In3Al3P2As4 (No. 156), -0.75% biaxial strain in the (0001) plane | DFT (PBEsol) | average volume per atom 24.3 Å³ per atom
Fe9Al2Ge (No. 164) | HSE06 hybrid DFT | calculated band-gap energy 0.00 eV